Calculated properties

r²SCAN+U run on Cu2MnO8P2 [P1] finished: average atomic basin volume of copper from Bader analysis = 10.8 Å³, average atomic basin volume of manganese from Bader analysis = 10.7 Å³, average atomic basin volume of phosphorus from Bader analysis = 2.7 Å³, average atomic basin volume of oxygen from Bader analysis = 13.7 Å³
r2SCAN run on Ba3IrNaO6 [R-3c] finished: dE_g/dP = -7.0 meV/GPa, calculated hydrostatic deformation potential of the gap (dE_g/dlnV) = 0.65 eV, calculated logarithmic volume derivative of the minimum direct bandgap = 0.75 eV, logarithmic volume derivative of the magnetic moment = 0.12, bulk modulus (K) = 93.3 GPa
r²SCAN+rVV10 shifted to the HSE06 gap run on Ag2I6Tc [R-3] finished: refractive index extrapolated to infinite wavelength = 2.84, ε_inf = 8.06, RI at 589 nm = 2.58, long-wavelength birefringence = 0.131, double refraction for 589 nm light = 0.484, photon energy hν at the 1 per micron onset of direct absorption = 1.39 eV
r²SCAN+U run on Cl6CoLi2Mn [R3] finished: hull distance = 29 meV atom⁻¹, density = 2.86 g/cm3
HSE06 run on NaAmPO4 [P3m1] finished: calculated minimum vertical gap between the valence and conduction bands = 1.68 eV
r2SCAN run on MgVIr2 [P4/mmm] finished: Js = 0.13 T, spin polarization at the Fermi level = 21 %
r2SCAN run on AlCuHg2S4 [I-4] finished: calculated energy gap = 0.50 eV
r2SCAN run on IrO8Pt3 [P6_3mc] finished: compression modulus = 148 GPa